DFT results

Formula; Space group; System; Theory; Remark; Energy of formation [eV]
Ti6N5; C2/m; neutral N vacancy (site 2 of 3), 33-atom cell, N-rich; PET-OMat-S (machine-learned potential); -; 3.38
K2SrThSe4; P2/m; neutral O interstitial, 32-atom cell, from the pure elements; DFT-PBEsol; -; -1.44
LaCo2BP; I4mm; P_B⁰, 25-atom cell, from the pure elements; DFT-HSE06; doubtful: it includes the strain energy of another functional's geometry; -1.32
NaBeP; P63/mmc; V_P⁰, 54-atom cell, from the pure elements; DFT (LDA); doubtful: it includes the strain energy of another functional's geometry; 4.64
Pd6AgSb; P4/mmm; neutral O interstitial, 32-atom cell, from the pure elements; r²SCAN+rVV10; doubtful: it includes the strain energy of another functional's geometry; 0.34
SrCaGa4; F-43m; V_Ca⁰, 48-atom cell, from the pure elements; SevenNet-0 (machine-learned potential); -; 1.11
Ba2ScP2; C2/c; N_i⁰, 30-atom cell, from the pure elements; r²SCAN+SOC; doubtful: it includes the strain energy of another functional's geometry; -1.10
VRu2Zn; Fm-3m; neutral V vacancy, 32-atom cell, from the pure elements; DFT-PBEsol; -; 4.14
InGa7As3Sb5; Pm; V_As⁰ (site 2 of 3), 32-atom cell, from the pure elements; mBEEF; doubtful: it includes the strain energy of another functional's geometry; 2.75
Al3P2As; P-4m2; V_Al⁰ (site 2 of 4), 48-atom cell, from the pure elements; DFT-HSE06; doubtful: it includes the strain energy of another functional's geometry; 4.75
Y8CN3; R-3m; Y_i⁰, 48-atom cell, from the pure elements; optB88-vdW; doubtful: it includes the strain energy of another functional's geometry; 3.73
InTaOBr4; P1; neutral H interstitial, 28-atom cell, from the pure elements; r²SCAN+rVV10; -; 0.88
HfTiO4 (hafnium titanate); Pnc2; V_O⁰ (next to 1 Hf and 2 Ti), 24-atom cell, from the pure elements; AM05; doubtful: it includes the strain energy of another functional's geometry; 6.14
La5Sn3Br; P63/mcm; V_Sn⁰, 36-atom cell, from the pure elements; PET-OMat-S (machine-learned potential); -; 2.85
HfSn3O8; Cm; V_Sn⁰ (site 3 of 3), 36-atom cell, from the pure elements; DFT-HSE06; -; 11.75
TiNbWN3; P3m1; Ti_W⁰, 24-atom cell, from the pure elements; LAK; doubtful: it includes the strain energy of another functional's geometry; -2.98